Calculated properties

Hf₂Ti₂Te₃Se₃ (P1̄), 2:2 superlattice by SevenNet-l3i5 (machine-learned potential) → atomic volume 24.4 A^3/atom
Lu₂H₂ClI₃ (P3m1) by DFT (LDA) → atomic volume 22.1 A^3/atom